When SrLaSn4 in P2/m is calculated with LDA (remark: doubtful), the density of states within about 0.2 eV of the Fermi level is 0.508 states/eV per atom. When W$_{2}$S$_{3}$ in P2$_{1}$/m ((001)-plane biaxial strain: -0.5%) is calculated with GFN1-xTB (tight binding), the density of states within about 0.2 eV of the Fermi level is 0.317 states/eV per atom, the energy relative to the unstrained cell is 0.616 meV/atom and the mean in-plane stress, positive in tension is -0.954 GPa. When Mg$_{4}$ZnGa in P4/mmm is calculated with PBEsol, the density of states within about 0.2 eV of the Fermi level is 0.395 states/eV per atom. When CsCl-type LaSb is calculated with MS0, the density of states within about 0.2 eV of the Fermi level is 0.640 states/eV per atom and the mean Fermi velocity is 3.833 10⁵ m/s. We ran LDA on Hf$_{3}$PdCoCuAl$_{3}$ in P$\bar{6}$ and found that its density of states within about 0.2 eV of the Fermi level is 0.381 states/eV per atom. When Sr$_{2}$Co$_{3}$Sb$_{4}$ in P$\bar{4}$m2 is calculated with HSE06, the density of states within about 0.2 eV of the Fermi level is 0.303 states/eV per atom, the spin polarisation near the Fermi level is -18.93 % and the largest spin moment on one atom is 1.849 μB. We ran vdW-DF-cx on TaW$_{2}$Ga in Ama2 and found that its density of states within about 0.2 eV of the Fermi level is 0.435 states/eV per atom. When In$_{2}$Cu$_{2}$BiSb in P$\bar{4}$m2 (at 4 GPa) is calculated with HSE06 (remark: doubtful: the k-mesh, or the interpolation on it, may be too coarse), the density of states within about 0.2 eV of the Fermi level is 0.362 states/eV per atom.